Calculated properties

Calculations on an ordered monolayer of the phosphonic acid C6H2F5O3P (R-PO(OH)2 → RPO3H* + H*, R = pentafluorophenyl, H* on a surface anion) on clean wurtzite ZnO(101̄0) (3.98 molecules per nm², 2 per cell) with rev-vdW-DF2 (remark: this kind of calculation missed its lab check; protons moved, so the layer isn't quite the equation's product) yield a monolayer thickness (from the uncoated surface's top atom to the molecules', not counting H) of 7.9 Å.

With rev-vdW-DF2, we obtain for an ordered monolayer of the alcohol C10H5F17O (R-OH → RO* + ½ H2, R = 1H,1H,2H,2H-perfluorodecyl) on unmodified iridium (111) (3.14 molecules per nm², 2 per cell) (remark: this kind of calculation missed its lab check) a monolayer thickness (from the uncoated surface's top atom to the molecules', not counting H) of 12.7 Å.

With rev-vdW-DF2, we obtain for an ordered monolayer of the sulfonic acid C12H26O3S (R-SO3H → RSO3* + ½ H2, R = dodecyl) on clean NiAl(110) (4.33 molecules per nm², 1 per cell) (remark: this kind of calculation missed its lab check) a monolayer thickness (from the uncoated surface's top atom to the molecules', not counting H) of 15.1 Å.

Calculations on an ordered monolayer of the alkyne C14H26 (C-H* + R-C≡CH → C-CH=CHR*, R = dodecyl) on diamond(111) with complete H termination of the top C atoms, one H each (3.65 molecules per nm², 1 per cell) with rev-vdW-DF2 (remark: this kind of calculation missed its lab check) yield a monolayer thickness (from the uncoated surface's top atom to the molecules', not counting H) of 12.6 Å.

With rev-vdW-DF2, we obtain for an ordered monolayer of the phosphonic acid C7H9O3P (R-PO(OH)2 → RPO3H* + ½ H2, R = benzyl) on clean TiN(100) (4.48 molecules per nm², 2 per cell) (remark: this kind of calculation missed its lab check) a monolayer thickness (from the uncoated surface's top atom to the molecules', not counting H) of 7.8 Å.

Calculations on an ordered monolayer of the phosphonic acid C2H7O3P (R-PO(OH)2 → RPO3H* + H*, R = ethyl, H* on a surface anion) on uncoated rutile-phase TiO₂(110) (3.49 molecules per nm², 2 per cell) with rev-vdW-DF2 (remark: this kind of calculation missed its lab check; sensitive to the slab's thickness; protons moved, so the layer isn't quite the equation's product) yield a monolayer thickness (from the uncoated surface's top atom to the molecules', not counting H) of 3.3 Å.

Calculations on an ordered monolayer of the sulfonic acid C12H26O3S (R-SO3H → RSO3* + H*, R = dodecyl, H* on a surface anion) on uncoated rutile-phase GeO₂(110) (4.2 molecules per nm², 3 per cell) with rev-vdW-DF2 (remark: this kind of calculation missed its lab check; sensitive to the slab's thickness; not every molecule is bonded to the surface) yield a monolayer thickness (from the uncoated surface's top atom to the molecules', not counting H) of 14.3 Å.

Calculations on an ordered monolayer of the aminosilane C12H29NSi (O-H* + R-SiMe2(NMe2) → O-SiMe2R* + HNMe2, R = octyl) on hexagonal 4H-SiC(0001) with one OH per top-layer Si (3.05 molecules per nm², 1 per cell) with rev-vdW-DF2 (remark: this kind of calculation missed its lab check; on the hexagonally stacked one of this polytype's two terraces) yield a monolayer thickness (from the uncoated surface's top atom to the molecules', not counting H) of 9.2 Å.

With rev-vdW-DF2, we obtain for an ordered monolayer of the thiol C6H5F9S (R-SH → RS* + ½ H2, R = 1H,1H,2H,2H-perfluorohexyl) on unmodified copper (100) (2.63 molecules per nm², 1 per cell) (remark: this kind of calculation missed its lab check; without the metal adatoms that real thiolates bind) a monolayer thickness (from the uncoated surface's top atom to the molecules', not counting H) of 7.9 Å.

Calculations on an ordered monolayer of the carboxylic acid C19H38O2 (R-COOH → RCOO* + H*, R = octadecyl, H* on a surface anion) on bare AlN(10-10) (3.24 molecules per nm², 1 per cell) with rev-vdW-DF2 (remark: this kind of calculation missed its lab check) yield a monolayer thickness (from the uncoated surface's top atom to the molecules', not counting H) of 16.1 Å.

Calculations on an ordered monolayer of the phosphonic acid C18H39O3P (R-PO(OH)2 → RPO3* + H2, R = octadecyl) on unmodified tantalum (110) (3.72 molecules per nm², 2 per cell) with rev-vdW-DF2 (remark: this kind of calculation missed its lab check) yield a monolayer thickness (from the uncoated surface's top atom to the molecules', not counting H) of 18.0 Å.

Calculations on an ordered monolayer of the carboxylic acid C7H5F9O2 (R-COOH → RCOO* + ½ H2, R = 1H,1H,2H,2H-perfluorohexyl) on clean RuAl(110) (3.19 molecules per nm², 2 per cell) with rev-vdW-DF2 (remark: this kind of calculation missed its lab check; r2SCAN+rVV10's magnetism here may be an artefact) yield a monolayer thickness (from the uncoated surface's top atom to the molecules', not counting H) of 10.0 Å.

With rev-vdW-DF2, we obtain for an ordered monolayer of the phosphonic acid C12H27O3P (R-PO(OH)2 → RPO3H* + H*, R = dodecyl, H* on a surface anion) on bare tetragonal SrTiO3(001), TiO2-ended (3.3 molecules per nm², 1 per cell) (remark: this kind of calculation missed its lab check) a monolayer thickness (from the uncoated surface's top atom to the molecules', not counting H) of 11.8 Å.

Calculations on an ordered monolayer of the sulfonic acid C18H38O3S (R-SO3H → RSO3* + H*, R = octadecyl, H* on a surface anion) on bare hexagonal La2O3(0001) (3.74 molecules per nm², 2 per cell) with rev-vdW-DF2 (remark: this kind of calculation missed its lab check; includes a rearrangement of the surface) yield a monolayer thickness (from the uncoated surface's top atom to the molecules', not counting H) of 18.2 Å.

Calculations on an ordered monolayer of the thiol C6H5F9S (R-SH → RS* + ½ H2, R = 1H,1H,2H,2H-perfluorohexyl) on bare Ru(0001) (2.65 molecules per nm², 1 per cell) with rev-vdW-DF2 (remark: this kind of calculation missed its lab check) yield a monolayer thickness (from the uncoated surface's top atom to the molecules', not counting H) of 7.9 Å.

With rev-vdW-DF2, we obtain for an ordered monolayer of the carboxylic acid C9H18O2 (R-COOH → RCOO* + ½ H2, R = octyl) on unmodified nickel (111) (3.85 molecules per nm², 1 per cell) (remark: this kind of calculation missed its lab check) a monolayer thickness (from the uncoated surface's top atom to the molecules', not counting H) of 10.0 Å.